Computed values

ordered W<sub>0.8</sub>Mo<sub>0.2</sub>S<sub>1.2</sub>Te<sub>0.8</sub>, substitutional phosphorus impurity at the sulfur site (PS) (site 2 of 6) in a sheet, 1 in 18 / DFT (r2SCAN) (remark: doubtful) / electron affinity 4.76 eV
boron monoselenide (BSe), freestanding sheet / DFT (PBEsol) / electron affinity 3.06 eV
monoclinic HgTeSe<sub>2</sub> (C2/m), freestanding sheet, 1 layer / TPSS / electron affinity 3.77 eV
monoclinic BaInTaO<sub>5</sub>(010) slab (C2/c), 9.7 Å film / hybrid DFT (HSE06) / electron affinity 3.64 eV
trirutile zinc tantalate(001) slab, 18.3 Å film / OFR2 / electron affinity 4.47 eV
orthorhombic CdHg<sub>2</sub>STe<sub>2</sub>(100) slab (Imm2), 8.9 Å film / DFT (r2SCAN) / electron affinity 4.59 eV
monoclinic ordered SnMoS<sub>2.5</sub>Se<sub>1.5</sub> (Cm), freestanding sheet, 1 layer / HSE06+D3 (remark: doubtful) / electron affinity 4.92 eV
monoclinic barium calcium tungstate (Ba<sub>2</sub>CaWO<sub>6</sub>) (C2/m), (010) facet, 11.8 Å film / hybrid DFT (HSE06) / electron affinity 2.08 eV
tetragonal ordered Mg<sub>0.5</sub>Zn<sub>0.5</sub>O(100) slab (P-4m2), 11.3 Å film / HISS / electron affinity 2.76 eV
MgLa2HfO6, (11-20) film, about 11 Å thick, with Se for the outermost O / hybrid DFT (HSE06) / electron affinity 3.76 eV
orthorhombic ordered In<sub>0.5</sub>Al<sub>0.5</sub>P<sub>0.5</sub>As<sub>0.5</sub>(100) slab (Pmn2<sub>1</sub>), 10.2 Å film / HSE06@PBE / electron affinity 4.00 eV
orthorhombic BaAu<sub>2</sub>SiSe<sub>4</sub>(001) slab (I222), 12.4 Å film / DFT (PBEsol) / electron affinity 3.87 eV
tetragonal GaAl<sub>2</sub>AsSb<sub>2</sub>(100) slab (I-4m2), 4.2 Å film / HISS / electron affinity 3.53 eV
monoclinic SrAuBiSe<sub>3</sub>(110) slab (P2<sub>1</sub>/m), 10.8 Å film / DFT (r2SCAN) / electron affinity 4.02 eV
monoclinic ScSbSe<sub>3</sub> (P2<sub>1</sub>/m), freestanding sheet, 1 layer / vdW-DF-C09 / electron affinity 4.66 eV
monoclinic InSbS<sub>2</sub>Se (P2<sub>1</sub>/m), freestanding sheet, 1 layer / r2SCAN+D3(BJ) / electron affinity 4.21 eV